Simulation summary

We ran r²SCAN on the Y2Pd(311) surface (Fd-3m, No. 227) and found that its surface energy is 1.1 J m-2.
When the Cs3AlO3(001) surface (C2/m, No. 12) is calculated with r²SCAN (remark: perhaps lowered by a distortion), the surface energy is 0.3 J m-2.
When the (10-10) surface of LiAl2TaO6 (R3) is calculated with r²SCAN, the surface energy is 1.6 J m-2.
When the (100) surface of In2GaN3 (Cmc21) is calculated with r²SCAN, the surface energy is 1.6 J m-2.